Computed values

compound; symmetry; functional; modulus of rigidity (G) [GPa]; modulus of elasticity [GPa]
Zn2InAl3Se8; P-4; r²SCAN+rVV10; 25; 64
monoclinic LaBiO3; C2/m; r²SCAN+U; 29; 72